First-principles data

With DFT-HSE06, we obtain for Ba5SrB2P2O6 [P-6m2] (remark: doubtful: it includes the strain energy of another functional's geometry) an E_mix (ref. Sr₃BPO₃ and Ba₃BPO₃, both P63/mmc) of -0.944 meV atom⁻¹. Calculations on BaSr₂BPO₃ [No. 186] with DFT-HSE06 (remark: doubtful: it includes the strain energy of another functional's geometry) yield an E_mix (ref. Sr₃BPO₃ and Ba₃BPO₃, both P63/mmc) of -4.483 meV atom⁻¹.